A surface W atom (bonded to 10 W, and to Si of the adsorbate; 0.1 Å above the adsorbate-free surface's top heavy atom) beside reacted SiH2Cl2 (split into SiH2 (on W) and 2 × Cl (on W)) on pristine tungsten (110) substrate (0.88 nm⁻² coverage) was studied in r2SCAN+rVV10 (remark: other products may be lower), where its lower end of the W–W bond-length range equals 2.72 Å, its longest W–W bond equals 3.21 Å and its W–Si bond length to the adsorbate equals 2.67 Å.